First-principles data

When Mg7S3Se2Te2 (Imm2) is calculated with SevenNet-l3i5 (machine-learned potential), the volume is 27 Å³ per atom.